Calculated properties

the reaction C2H5* → C2H4* + H* on Al-terminated γ-TiAl(110) by rev-vdW-DF2 (remark: not checked against measurements) → energy change of the surface reaction, each species adsorbed on its own 0.22 eV
the reaction Al(CH3)* + H* → Al* + CH4* on Al/Co-terminated CoAl(110) by rev-vdW-DF2 (remark: this method puts whole depositions too far uphill) → energy change of the surface reaction, each species adsorbed on its own 0.99 eV
reaction RuCp2* → Ru(cyclo[CCHCHCHCH])(Cp)* + H* on Ru/Si-terminated CsCl-type RuSi(110) by optB88-vdW//rev-vdW-DF2 (remark: this method puts whole depositions too far uphill) → energy change of the surface reaction, each species adsorbed on its own -0.88 eV
the reaction CH3C(CH2)N* → CH3C(CH)N* + H* on Mo(110) by rev-vdW-DF2 (remark: not checked against measurements) → energy change of the surface reaction, each species adsorbed on its own -0.41 eV
reaction Ni(CH3N(CH3)CH2C(CH3)O)(dmap)* → Ni(dmap)* + CH3N(CH3)CH2C(CH3)O* on Ni(111), dmap: 1-dimethylamino-2-propoxide by r2SCAN+rVV10//rev-vdW-DF2 (remark: this method puts whole depositions too far uphill) → energy change of the surface reaction, each species adsorbed on its own -0.15 eV
the reaction SiHN(CH3)2* → SiN(CH3)2* + H* on Si-terminated C54-TiSi2(111) by rev-vdW-DF2 (remark: not checked against measurements) → energy change of the surface reaction, each species adsorbed on its own 0.09 eV
otherwise H-covered 4H-SiC(000-1) with bilayer steps, reaction Si2H6(g) → SiH3* + SiH3* (dissociative adsorption) at two neighbouring atoms of a step's edge (bare Si and bare Si), 2.62 nm² cell by RPBE//r2SCAN+rVV10 (remark: not checked against measurements; a structure isn't fully relaxed; its electronic state is in doubt) → reaction energy relative to the separated reactants -1.63 eV
bare tungsten(110), reaction Hf(MeCp)2Me(OMe) → Hf(MeCp)2(OMe)* + Me* (Hf(MeCp)2Me(OMe) = methoxo(methyl)bis(methylcyclopentadienyl)hafnium) at a full inhibitor layer of trimethoxy(propyl)silane (bound by Si(nPr)(OMe)3 → SiC5H13O2* + CH2O* + ½ H2; 2.0 per nm²), less one molecule per cell,, 1.48 nm² supercell by r2SCAN+rVV10 (remark: not checked against measurements; other bonds change too; the reference layer relaxed to a lower form) → reaction energy to the adsorbed products, relative to the separated reactants -1.65 eV
dissociation of adsorbed Al(CH$_3$)Cl$_2$ into adsorbed Al(CH$_3$)Cl and Cl on the Al/Rh-terminated RhAl(110) surface by optB88-vdW//rev-vdW-DF2 (remark: this method puts whole depositions too far uphill) → energy change of the surface reaction, each species adsorbed on its own -0.06 eV
cyclo[CCCHCHCHCH]* → cyclo[CCCCHCHCH]* + H* on Rh(211) by rev-vdW-DF2 (remark: not checked against measurements) → energy change of the surface reaction, each species adsorbed on its own 0.30 eV
amorphous SiO$_2$ with 4.1 OH per 100 Å² of surface, reaction BuCCH → C6H10(HO)* (in which the surface's Si-O bond parts, with what it took from the surface in brackets; BuCCH = 1-hexyne), 1.45 nm² supercell by HSE06-D3(BJ)//r2SCAN+rVV10 (remark: not checked against measurements; one patch of a glass that a learned potential made; the slab has a lower form) → reaction energy to the adsorbed products, relative to the separated reactants -0.89 eV
amorphous organosilicate dielectric (SiCOH) averaging 0.33 methyl groups per silicon atom (simulated as Si$_{30}$C$_{10}$O$_{55}$H$_{30}$), reaction Si-O + NH3 → Si-NH2 + H-O of one molecule with one Si-O bond, scissile bond 1.63 Å, one site picked for low product energy, Si reaction center bound to 3 O and 1 C, departing O bound to 2 Si at 151° from the scissile bond by PBE0-D3(BJ) on r2SCAN+rVV10 geometries (remark: the same calculation in r2SCAN+rVV10 missed its lab check on reaction energies; the glass is a bond-switching model) → ΔE$_r$ with respect to the isolated gas molecule and the empty glass host (exothermic if < 0) -0.25 eV